Computed values

## CdZnSe2 (Pmn21), holes
HSE06 + spin-orbit coupling results
Seebeck coefficient at 900 K and a carrier concentration of 1e+18 cm⁻³: 642 μV/K
Seebeck coefficient at 900 K and a carrier concentration of 1e+19 cm⁻³: 445 μV/K
Seebeck coefficient at 900 K and a carrier concentration of 1e+20 cm⁻³: 258 μV/K
Seebeck coefficient at 900 K and a carrier concentration of 1e+21 cm⁻³: 111 μV/K

## La3FeSiS7 (P63)
DFT (r2SCAN) results
rms displacement of La along c at 298 K: 0.097 Å
root mean square atomic displacement (La, ⊥ c, 298 K): 0.088 Å
rms displacement of Fe along c at 298 K: 0.109 Å
root mean square atomic displacement (Fe, ⊥ c, 298 K): 0.165 Å
rms displacement of Si along c at 298 K: 0.078 Å
root mean square atomic displacement (Si, ⊥ c, 298 K): 0.089 Å

## alpha-AlH3, negative charge carriers (e⁻)
r2SCAN + spin-orbit coupling results
highest power factor normalised by the relaxation time at room temperature: 2.6 ×10¹⁰ W/(m K² s)
highest power factor normalised by the relaxation time at 600 K: 7.2 ×10¹⁰ W/(m K² s)
highest power factor normalised by the relaxation time at 900 K: 13 ×10¹⁰ W/(m K² s)

## C12H24Cl2CuMn2N4O8 (P-1, no. 2)
r2SCAN+rVV10 results
mean vibrational wavenumber of the Cl sublattice: 139 cm^-1

## Nb5N6 (P6_3/mcm, no. 193)
DFT (r2SCAN) results
superconducting Tc for a Coulomb pseudopotential of 0.10: 27 K
superconducting Tc for a Coulomb pseudopotential of 0.16: 19 K

## CuRhLa2As2O2 (P-4m2, no. 115), 300 K
DFT (r2SCAN) results
median speed of heat-carrying phonons along the highest-κ direction: 1.7 km s⁻¹
median phonon lifetime (heat-carrying modes, κ_max direction): 1.8 ps

## β-PbO2, negative charge carriers (e⁻)
r2SCAN + spin-orbit coupling results
remark: The undoped crystal's own electrons and holes change the coefficient by 10 μV/K or more up to 10²⁰ per cm³ at 300 K, up to 10²⁰ at 600 K and up to 10²⁰ at 900 K, and the second set's often at heavier doping and lower temperature too. Those values hang on the overlap, and on giving electrons and holes the same relaxation time. r2SCAN can close a real gap
Seebeck coefficient at 900 K and a carrier concentration of 1e+18 cm⁻³: -20 μV/K
Seebeck coefficient at 900 K and a carrier concentration of 1e+19 cm⁻³: -21 μV/K
Seebeck coefficient at 900 K and a carrier concentration of 1e+20 cm⁻³: -32 μV/K

## Zr2O(PO4)2 (Cmce), at 600 K
DFT (r2SCAN) results
κL along a: 3.2 W m⁻¹ K⁻¹
lattice contribution to the b-axis thermal conductivity: 2.7 W m⁻¹ K⁻¹
phonon thermal conductivity parallel to c: 2.8 W m⁻¹ K⁻¹

## HPC-Bi2O3
DFT (r2SCAN) results
E_hull: 52 meV per atom
cohesive energy per atom: 3.85 eV/atom
mass per unit volume: 10.15 g/cc
ΔHf (incl. SOC): -1.054 eV/atom
experiment: Bi2O3 (P21/c): formation enthalpy -137.1 kcal/mol (291 K); Bi2O3 (monoclinic, P21/c): cohesive energy 3.573 eV per atom (0 K); Bi2O3 (phase not stated): density 9.044 g/cm³ (from fused basic nitrate)

## Hf2C (Fd-3m, no. 227)
PBEsol + spin-orbit coupling results
intrinsic resistivity at 300 K: 24.0 μΩ·cm

## Al2Mg2BaN4 (Cm, no. 8)
DFT (r2SCAN) results
rms displacement of Al along the a axis at 298 K: 0.060 Å
u_rms(Al) along b at 298 K: 0.060 Å
rms displacement of Al along c at 298 K: 0.060 Å
rms displacement of N along the a axis at 298 K: 0.070 Å
u_rms(N) along b at 298 K: 0.064 Å
rms displacement of N along c at 298 K: 0.071 Å

## Zr3PbO7 (P2_1/m, no. 11)
DFT (r2SCAN) results
remark: has imaginary modes
ε_inf: 4.52
index of refraction (n): 2.13
birefringence δ: 0.038
sub-bandgap reflectance: 0.130
αe: 21.0 Å³ per formula unit
highest LO frequency of the IR-active modes: 867 cm^-1